Calculated properties

HfVS2Se2, point defect Bi_V in a sheet, 1/6 substitution by DFT (PBEsol) → work function φ 5.6 eV
(100) Ba2SbSnP surface (P21/m), 14.7 Å thick layer by GW (G0W0@r2SCAN) → computed band gap 1.0 eV
Al2Se2Te (I41md), point defect I_Te, 1/8 substitution by DFT (PBEsol) → net spin magnetic moment per cell 1 Bohr magnetons, maximum site-projected spin moment 0.083 Bohr magnetons
Sn2Ge2S3Se5, In substituting for Ge (next to 2 S and 4 Se) in a sheet, 1 in 4 by DFT (PBEsol) (remark: doubtful) → work function φ 6.1 eV